Calculated properties

At the r2SCAN level, a defect pair of a Nb atom occupying a Hf lattice site and a S atom occupying an O lattice site in monoclinic hafnium dioxide in P2_1/c (charge +1, on the O site with 3 Hf at 2.04 to 2.14 Å, atom: Hf with 6 O at 2.03 to 2.25 Å and 1 S at 2.57 Å, 2.6 Å from the defect) shows a QTAIM atomic charge of Hf in the ground state of 2.59 e and a Bader charge difference Δq of Hf (defective minus pristine crystal) of -0.06 e.
At the r2SCAN level, a Hf atom occupying a Ta lattice site in Ta5N6 in P6_3/mcm (most favorable crystallographically distinct site) shows a Hf Bader charge of 2.32 e, a Hf magnetic moment of 0 μ_B, a defect relaxation volume of 2.5 Å3 and a nearest Hf–N separation of 2.16 Å.
According to r2SCAN on r2SCAN+rVV10 geometries, a Hf atom (bonded to 4 N, and to 2 Pt of the surface) of intact adsorbed Hf(NMe2)4 on bare Pt(111) (coverage 0.94 per nm²) has an atoms-in-molecules (AIM) charge on Hf in the ground state of 2.31 e, a final-state partial charge on Hf from Bader analysis, including the charge of the core hole of 2.24 e and a gain in QTAIM electron population of the adsorbate due to the core hole (exaggerates the charge transfer) of 0.83.